Calculated properties

## single P atom adsorbed on Mo(211)
r2SCAN+rVV10 results
remark: the slab's magnetism may be an artefact
closest Mo separation at the diffusion saddle point (lowest-barrier hop): 2.42 angstrom
z_TS − z_top(clean) for the lowest-barrier hop: 1.18 angstrom
atoms-in-molecules (AIM) charge at the saddle point of the minimum-barrier hop: -0.86 e
absolute Hirshfeld spin moment of the adatom at the saddle point of the easiest hop: 0.01 Bohr magnetons